The (100) surface of Pb2SnSeTe2 (Imm2) (8.9 Å film) was studied in DFT-PBEsol, where its ionization energy equals 4.36 eV.
NiFe3B2(110) (Fmm2) (thickness t = 5.4 Å) was studied in DFT-PBEsol, where its density of states within about 0.2 eV of the Fermi level equals 0.720 states/eV per atom, its spin polarisation near the Fermi level equals -46.58 % and its largest spin moment on one atom equals 2.553 μB.
Within DFT-PBEsol, B3As2Sb(11-20) (P3m1) (thickness t = 7.0 Å) is found to have an ionization energy of 5.04 eV.
A Ba-for-K substitution (19-fold site) in Ag8K2Te3Se3 (Pmm2) (1 of 4 replaced) was studied in DFT-PBEsol, where its substitution energy equals -1.99 eV.
YNaF4(11-20) (R-3m) (thickness t = 5.7 Å) was studied in HSEsol, where its calculated smallest direct gap equals 7.977 eV.
rutile GeO2(100) (P42/mnm) (thickness t = 13.3 Å) was studied in PBE+D3(BJ), where its ionization energy equals 8.30 eV.
Mo3TiN4 (P63/mmc) was studied in DFT (LDA), where its density of states within about 0.4 eV of the Fermi level equals 0.449 states/eV per atom.
Ge3Si2C (Imm2) was studied in PET-MAD-S 1.6 (machine-learned potential), where its volume equals 17.7 Å³ per atom.
Al2AgCo(110) (P4/mmm) (thickness t = 8.1 Å) was studied in DFT (LDA), where its work function equals 4.76 eV.
Within DFT-r2SCAN, Nb2Ca3Sr3O8 (Fmmm) is found to have a volume of 14.0 Å³ per atom.
Within RPBE+D3, Ba4Cl5F3 (Pm) (remark: doubtful: it includes the strain energy of another functional's geometry) is found to have a formation energy of -3.06 eV per atom.
AsI3 (R-3) was studied in r²SCAN+D3(BJ), where its bulk modulus equals 7 GPa.
Within DFT (LDA), PtSeTe (Cm) is found to have a density of states within about 0.4 eV of the Fermi level of 0.361 states/eV per atom.
When the (001) surface of Ag (Fm-3m) is measured, the work function is 4.64 eV (fcc, single crystal, (001) face). Within DFT (LDA), the (001) surface of Ag (Fm-3m) (16.0 Å film) is found to have a work function of 4.67 eV.
Within DFT-PBEsol, HfTiO4 (I41/amd) is found to have a volume of 12.0 Å³ per atom.
V2TaTiO8 (P2/m) was studied in PW91, where its density of states within about 0.4 eV of the Fermi level equals 0.475 states/eV per atom, its spin polarisation near the Fermi level equals 93.65 % and its largest spin moment on one atom equals 1.310 μB.
AlScN2(11-20) (P3m1) (thickness t = 10.0 Å) was studied in DFT-r2SCAN, where its ionization energy equals 4.40 eV.
Within optB88-vdW, the (001) surface of CoNiGeSi (P21/m) (11.9 Å film) is found to have a work function of 4.45 eV.
GaLiO2 (P4/mmm) was studied in DFT-PBEsol, where its bulk modulus equals 180 GPa.
NbTaP4(010) (Cm) (thickness t = 9.9 Å) was studied in DFT-PBE, where its mean distance to the nearest neighbour equals 2.419 Å, its distance between the film's outermost nuclei equals 8.343 Å and its shortest distance between two atoms equals 2.189 Å.
MoWTa(010) (Cmmm) (thickness t = 13.5 Å) was studied in DFT-PBE, where its work function equals 4.57 eV.
Within DFT-r2SCAN, the (100) surface of Mg2Cu2SnSb (Pmn21) (8.7 Å film) is found to have a surface energy of 0.95 J/m².
An Al-for-Si substitution in thortveitite (Sc2Si2O7) (C2/m) (1 of 6 replaced) was studied in DFT-PBEsol (remark: doubtful: it includes the strain energy of another functional's geometry), where its substitution energy equals 2.55 eV.
A neutral Pd vacancy in Cu2AgPd (P4/mmm) (32-site supercell) was studied in DFT-PBEsol, where its mean outward shift of the defect site's first shell of neighbours equals -0.042 Å and its largest shift of a host atom equals 0.046 Å.